Computed values

formula  system  theory  remark  result
gadolinium-doped tetragonal Hf₀.₅Zr₀.₅O₂ (space group P42/nmc) with Gd on 12.5% of its cation sites and compensating vacancies on 3.12% of its O sites  epitaxially strained to the (001) plane of the polar phase at 0% biaxial strain, in its own lowest-energy orientation, single Hf₁₄Zr₁₄Gd₄O₆₂ SQS  r2SCAN+rVV10  the tetragonal cell is distorted, and is tetragonal only on average  average AIM (Bader) charge of Gd 2.22 e; average AIM (Bader) charge of Hf 2.73 e; average AIM (Bader) charge of Zr 2.69 e; average AIM (Bader) charge of O -1.37 e
polar orthorhombic (Pca21) Hf0.5Zr0.5O2 with Gd on 6.25% of the cation sites and compensating vacancies on 1.56% of the O sites  clamped to the polar phase's (001) plane at -3% biaxial strain, in its own lowest orientation, one quasi-random Hf15Zr15Gd2O63 cell  r2SCAN+rVV10  -  average AIM (Bader) charge of Gd 2.19 e; average AIM (Bader) charge of Hf 2.72 e; average AIM (Bader) charge of Zr 2.68 e; average AIM (Bader) charge of O -1.35 e
Gd-substituted polar orthorhombic ZrO₂ with Gd on 6.25% of cation sites and 1.56% of the O sites vacant to compensate it  (111) thin film under 0% biaxial strain, one quasirandom Zr₃₀Gd₂O₆₃ supercell  r2SCAN+rVV10  -  average AIM (Bader) charge of Gd 2.21 e; average AIM (Bader) charge of Zr 2.69 e; average AIM (Bader) charge of O -1.35 e
Gd-substituted polar orthorhombic HfO₂ with Gd on 6.25% of cation sites and 1.56% of the O sites vacant to compensate it  (001) thin film under -3% biaxial strain, one quasirandom Hf₃₀Gd₂O₆₃ supercell  r2SCAN+rVV10  -  average AIM (Bader) charge of Gd 2.19 e; average AIM (Bader) charge of Hf 2.72 e; average AIM (Bader) charge of O -1.36 e